DFT results

beta-BeO, biaxially strained by +1% in the (100) plane / DFT (PBEsol) / strong optical absorption onset E_onset at 10 μm⁻¹: 7.675 eV / reflectance (589 nm): 7.535 % / index of refraction at 589 nm: 1.757 / extinction coefficient at 589 nm: 0.000 / index of refraction at 193 nm: 1.962 / extinction coefficient at 193 nm: 0.000; vs lab value: unstrained BeO (bromellite (wurtzite type), P63mc): refractive index 1.719 (at 589 nm)
Zn3BeTeS3 (Ima2) / DFT (PBEsol) / strong optical absorption onset E_onset at 10 μm⁻¹: 3.180 eV / reflectance (589 nm): 23.82 % / index of refraction at 589 nm: 2.905 / extinction coefficient at 589 nm: 0.072 / index of refraction at 193 nm: 2.106 / extinction coefficient at 193 nm: 2.352
rhombohedral double perovskite TaBiBa2O6, under 6 GPa pressure / evGW0@PBEsol / strong optical absorption onset E_onset at 10 μm⁻¹: 4.213 eV / reflectance (589 nm): 14.83 % / index of refraction at 589 nm: 2.252 / extinction coefficient at 589 nm: 0.000 / index of refraction at 193 nm: 2.792 / extinction coefficient at 193 nm: 1.178
MgAs4O8 (P-1) / HSE06 hybrid DFT / strong optical absorption onset E_onset at 10 μm⁻¹: 4.014 eV / reflectance (589 nm): 10.28 % / index of refraction at 589 nm: 1.944 / extinction coefficient at 589 nm: 0.000 / index of refraction at 193 nm: 2.145 / extinction coefficient at 193 nm: 0.525
LiBSe2 (I-42d), uniaxially strained by -1% along [001] / DD-r²SCANH / strong optical absorption onset E_onset at 10 μm⁻¹: 5.034 eV / reflectance (589 nm): 17.50 % / index of refraction at 589 nm: 2.439 / extinction coefficient at 589 nm: 0.000 / index of refraction at 193 nm: 3.131 / extinction coefficient at 193 nm: 1.608
GaScCl6 (C2) / evGW@r²SCAN / strong optical absorption onset E_onset at 10 μm⁻¹: 7.579 eV / reflectance (589 nm): 7.049 % / index of refraction at 589 nm: 1.723 / extinction coefficient at 589 nm: 0.000 / index of refraction at 193 nm: 1.953 / extinction coefficient at 193 nm: 0.000
paratellurite (TeO2), biaxially strained by +1% in the (001) plane / DFT (PBEsol) / strong optical absorption onset E_onset at 10 μm⁻¹: 3.044 eV / reflectance (589 nm): 22.23 % / index of refraction at 589 nm: 2.785 / extinction coefficient at 589 nm: 0.000 / index of refraction at 193 nm: 2.047 / extinction coefficient at 193 nm: 1.559; vs lab value: unstrained TeO2 (P41212): refractive index 2.35
ZnBa3O4 (Amm2) / evGW0@r²SCAN / strong optical absorption onset E_onset at 10 μm⁻¹: 4.240 eV / reflectance (589 nm): 10.12 % / index of refraction at 589 nm: 1.933 / extinction coefficient at 589 nm: 0.000 / index of refraction at 193 nm: 2.372 / extinction coefficient at 193 nm: 0.805